Computed values

Compound & Symmetry & Case & Theory & Remark & E_form [eV] \\
\hline
NiCsBr₃ & P6₃/mmc, No. 194 & neutral hydrogen interstitial (Hᵢ), 30-atom cell, from the pure elements & r2SCAN+rVV10 & doubtful: it includes the strain energy of another functional's geometry & 1.03 \\
AlFe₂Ta & P4/mmm, No. 123 & neutral vacancy on the tantalum sublattice (VTa), 32-atom cell, from the pure elements & SCAN+rVV10 & doubtful: it includes the strain energy of another functional's geometry & 4.89 \\
LaMnSbO6 & P312 & neutral Cu interstitial, 27-atom cell, from the pure elements & r2SCAN & doubtful: it includes the strain energy of another functional's geometry & 2.14 \\
In₄Mg₄Ba₅ & P1̄, No. 2 & neutral vacancy on the barium sublattice (VBa) (4-fold site), 26-atom cell, from the pure elements & r2SCAN & - & 0.96 \\
AgMgF₄ & P2₁/c, No. 14 & neutral vacancy on the magnesium sublattice (VMg), 24-atom cell, from the pure elements & PBEsol & - & 9.09 \\
Pt₉Ti₂Sc & P4/mmm, No. 123 & neutral hydrogen interstitial (Hᵢ), 24-atom cell, from the pure elements & PET-MAD-S 1.6 (machine-learned potential) & - & 0.81 \\
ordered Hf₀.₅Ti₀.₅S₁.₂₅Se₀.₇₅ & Pm, No. 6 & neutral vacancy on the sulfur sublattice (VS) (site 2 of 5), 24-atom cell, from the pure elements & r2SCAN+D3(BJ) & doubtful: the cell, or its vacuum, may be too small for this result & 3.50 \\
ordered Na₀.₅Li₀.₅BeP & P3̄m1, No. 164 & neutral vacancy on the lithium sublattice (VLi), 54-atom cell, from the pure elements & PET-MAD-S 1.6 (machine-learned potential) & - & 1.87 \\
SrRhGa6 & P4/mmm & neutral Rh vacancy, 32-atom cell, from the pure elements & PBEsol & - & 2.16 \\
PtRhY & Imma, No. 74 & neutral vacancy on the platinum sublattice (VPt), 36-atom cell, from the pure elements & HSE06 & doubtful: it includes the strain energy of another functional's geometry & 3.12 \\
Hg₂Cd₄Se₅Te & Cm, No. 8 & neutral vacancy on the cadmium sublattice (VCd) (site 2 of 4), 36-atom cell, from the pure elements & MACE-MPA-0 (machine-learned potential) & - & 1.94 \\
AlSbSe₄ & C2/m, No. 12 & neutral selenium interstitial (Seᵢ), 36-atom cell, from the pure elements & MACE-MPA-0 (machine-learned potential) & doubtful: it includes the strain energy of another functional's geometry & 0.35 \\
ZnNi₂IrSc₄ & R3̄m, No. 166 & neutral antisite zinc on the iridium sublattice (ZnIr), 32-atom cell, from the pure elements & rMS-RPBEl & doubtful: it includes the strain energy of another functional's geometry & 1.56 \\
In₂Pt₉W & P4/mmm, No. 123 & neutral vacancy on the platinum sublattice (VPt) (site 2 of 4), 24-atom cell, from the pure elements & r2SCAN+SOC & doubtful: it includes the strain energy of another functional's geometry & 0.70 \\
TaHfS₂Te₂ & P3m1, No. 156 & neutral vacancy on the hafnium sublattice (VHf), 24-atom cell, from the pure elements & PET-MAD-S 1.6 (machine-learned potential) & doubtful: it includes the strain energy of another functional's geometry & 4.53 \\
Cr₄TaTi & F4̄3m, No. 216 & neutral antisite titanium on the chromium sublattice (TiCr), 24-atom cell, from the pure elements & LAK & doubtful: it includes the strain energy of another functional's geometry & 0.17 \\
In₃Cu₈Ag & Cm, No. 8 & neutral vacancy on the copper sublattice (VCu) (site 2 of 4), 36-atom cell, from the pure elements & PBEsol & - & 0.97 \\
In₂AuPd₉ & P4/mmm, No. 123 & neutral vacancy on the palladium sublattice (VPd) (site 2 of 4), 24-atom cell, from the pure elements & PET-OMAD-S (machine-learned potential) & - & 1.18 \\
Nb4NiAs & P4/mcc & neutral As-on-Ni antisite, 24-atom cell, from the pure elements & r2SCAN+rVV10 & - & -1.33 \\
CoTiSr₄O₈ & Cmmm, No. 65 & neutral vacancy on the strontium sublattice (VSr) (site 2 of 2), 28-atom cell, from the pure elements & PBEsol & - & 7.74 \\
Pd₄Sc₅Si₆ & C2/m, No. 12 & neutral oxygen interstitial (Oᵢ), 30-atom cell, from the pure elements & HSE06 & doubtful: it includes the strain energy of another functional's geometry & -2.84 \\
Zn₅AgCa₂ & P2₁/m, No. 11 & neutral silver interstitial (Agᵢ), 32-atom cell, from the pure elements & PBEsol & - & 0.28 \\
Sn₂CoZr₆ & P6̄2m, No. 189 & neutral vacancy on the zirconium sublattice (VZr) (13-fold site), 27-atom cell, from the pure elements & PET-OMat-S (machine-learned potential) & - & 2.15 \\
Sr8ZnBi5 & I-4 & neutral H interstitial, 28-atom cell, from the pure elements & PBEsol & - & -0.59 \\
Co₇Ge & Pmm2, No. 25 & neutral vacancy on the cobalt sublattice (VCo) (site 1 of 5), 32-atom cell, Ge-rich & PBEsol & - & 2.04 \\
Zn₃Hg₃CdTe₇ & R3m, No. 160 & neutral vacancy on the tellurium sublattice (VTe) (site 2 of 7), 42-atom cell, from the pure elements & SevenNet-0+D3(BJ) (machine-learned potential) & - & 1.26 \\
ordered InP₀.₅As₀.₅ & Pca2₁, No. 29 & neutral vacancy on the phosphorus sublattice (VP), 32-atom cell, from the pure elements & LDA & doubtful: it includes the strain energy of another functional's geometry & 1.76 \\
BaZnCr2O8 & R-3 & neutral O vacancy (2-fold site), 36-atom cell, from the pure elements & r2SCAN & - & 3.01 \\
Ba2ZrSnO6 & Fm-3m & neutral Zr-on-Sn antisite, 40-atom cell, from the pure elements & LDA & doubtful: it includes the strain energy of another functional's geometry & -5.12 \\
Sr₆SeTe₅ & C2/m, No. 12 & neutral vacancy on the strontium sublattice (VSr) (site 1 of 2), 36-atom cell, from the pure elements & PBEsol & - & 5.90 \\
Al₇Ni₅Ca & Imm2, No. 44 & neutral antisite aluminum on the nickel sublattice (AlNi) (next to 6 Al and 4 Ni), 26-atom cell, from the pure elements & HSE06 & doubtful: it includes the strain energy of another functional's geometry & -0.26 \\
ordered Mg₀.₂Cd₀.₄Zn₀.₄O & I4̄m2, No. 119 & neutral vacancy on the oxygen sublattice (VO) (next to 4 Zn), 50-atom cell, from the pure elements & PBEsol+D3 & doubtful: it includes the strain energy of another functional's geometry & 4.06 \\